Computed values

Within PET-OMat-S (machine-learned potential), Ti2NbPt in Fm-3m is found to have a volume of 16.1 Å3/atom.